Q: What does LAK on r2SCAN geometries give for heavily Te-doped GaAlAs<sub>2</sub> (P-4m2) with 3.12% substitution on the As sublattice (6.8×10²⁰ cm⁻³) (ordered alloy, neutral dopants in a periodic supercell, undoped r2SCAN lattice parameters, without SOC) (remark: the same calculation in HSE06 missed its lab check)?
A: The calculated E<sub>g</sub>(doped) − E<sub>g</sub>(undoped), taken between host-like band edges is 0.002 eV.

Q: What does r2SCAN meta-GGA give for α-phase Ga<sub>2</sub>O<sub>3</sub> (space group R-3c) with 6.25% of the Ga atoms replaced by Si (2.6×10²¹ cm⁻³) (neutral dopants in a periodic supercell, undoped r2SCAN lattice parameters, without SOC) (remark: the same calculation in HSE06 missed its lab check)?
A: The calculated E<sub>g</sub>(doped) − E<sub>g</sub>(undoped), taken between host-like band edges is -0.123 eV.

Task: estimate the TASK on r2SCAN geometries result for ZnTe (F-43m) at 6.25% N occupancy of the Te site (1.1×10²¹ N atoms per cm³) (regular array of uncharged dopant atoms, r2SCAN+rVV10-optimized cell of the undoped host, spin-orbit effects omitted) (remark: the same calculation in HSE06 missed its lab check).
Answer: calculated E<sub>g</sub>(doped) − E<sub>g</sub>(undoped), taken between host-like band edges -0.630 eV

Q: What does TASK on r2SCAN+rVV10 geometries give for nitrogen-doped 2H-MoS<sub>2</sub> (P63/mmc) at a doping level of 5.8×10²⁰ atoms/cm³ (1.56% S-site substitution) (neutral dopants periodically arranged in the layered bulk, cell fixed to the undoped r2SCAN+rVV10 one, spin-orbit interaction omitted) (remark: the same calculation in HSE06 missed its lab check; the band edge that is followed isn't the host's outermost in this method)?
A: The calculated E<sub>g</sub>(doped) − E<sub>g</sub>(undoped), taken between host-like band edges is -0.099 eV.

Task: estimate the HSE06 on r2SCAN geometries result for heavily doped InSb (F-43m) with 6.25% substitution of In by Cd ([Cd] = 9.0×10²⁰ cm⁻³) (regular array of uncharged dopant atoms, r2SCAN+rVV10-optimized cell of the undoped host, spin-orbit effects omitted) (remark: this method missed its lab check).
Answer: calculated E<sub>g</sub>(doped) − E<sub>g</sub>(undoped), taken between host-like band edges 0.008 eV

Q: What does TASK on r2SCAN geometries give for InN (hexagonal, P63mc) with 6.25% Ge occupancy on the In site (2.0×10²¹ cm⁻³) (neutral dopants in a periodic supercell, undoped r2SCAN lattice parameters, without SOC) (remark: the same calculation in HSE06 missed its lab check)?
A: The calculated E<sub>g</sub>(doped) − E<sub>g</sub>(undoped), taken between host-like band edges is -0.224 eV.

Task: estimate the LAK on r2SCAN geometries result for In2O3 (Ia-3) with Cl on 1.04% of the O sites (4.8×10²⁰ cm⁻³) (periodic array of neutral dopants, at the undoped r2SCAN lattice, no spin-orbit coupling) (remark: the same calculation in HSE06 missed its lab check).
Answer: calculated E<sub>g</sub>(doped) − E<sub>g</sub>(undoped), taken between host-like band edges 0.013 eV

Task: estimate the HSE06 on r2SCAN geometries result for titanium-doped silicon (Fd-3m) with a substitutional dopant concentration of 7.7×10²⁰ cm⁻³ (1.56 at.%) (neutral dopants in a periodic supercell, undoped r2SCAN lattice parameters, without SOC) (remark: this method missed its lab check).
Answer: calculated E<sub>g</sub>(doped) − E<sub>g</sub>(undoped), taken between host-like band edges 0.042 eV

Q: What does r2SCAN meta-GGA give for rutile GeO<sub>2</sub> (P42/mnm) with Hf at 4.17% of the Ge positions and a dopant density of 1.5 × 10²¹ /cm³ (neutral dopants in a periodic supercell, undoped r2SCAN lattice parameters, without SOC) (remark: the same calculation in HSE06 missed its lab check)?
A: The calculated E<sub>g</sub>(doped) − E<sub>g</sub>(undoped), taken between host-like band edges is 0.221 eV.

Q: What does HSE06 on r2SCAN geometries give for α-phase Ga<sub>2</sub>O<sub>3</sub> (space group R-3c) with 6.25% of the Ga atoms replaced by Al (2.6×10²¹ cm⁻³) (neutral dopants in a periodic supercell, undoped r2SCAN lattice parameters, without SOC) (remark: this method missed its lab check)?
A: The calculated E<sub>g</sub>(doped) − E<sub>g</sub>(undoped), taken between host-like band edges is 0.059 eV.